Computed values

Crystal & Case & Theory & Remark & Molecular adsorption energy, E(surface + molecule) − E(surface) − E(molecule) [eV] \\
\hline
clean (110) surface of tungsten & H2O adsorbed on a full inhibitor layer of acetylacetone (enol) (bound by Hacac → C5H7O2* + ½ H2; 2.7 per nm²), 1.48 nm² cell & RPBE//r2SCAN+rVV10 & r2SCAN+rVV10 missed its lab check on layers' densities and losses & 0.35 \\
methyl-terminated amorphous SiO$_2$ with residual OH (2.8 Si-CH$_3$ and 1.4 OH per nm²), a model of SiOCH & RuO4 adsorbed on a full inhibitor layer of HCOOH (bound by HCOOH + OH* → CHO2* + H2O; 1.4 per nm²), less one molecule per cell,, 1.45 nm² cell & optB88-vdW//r2SCAN+rVV10 & not checked against measurements; one patch of a glass that a learned potential made; the slab may have a lower form & -0.66 \\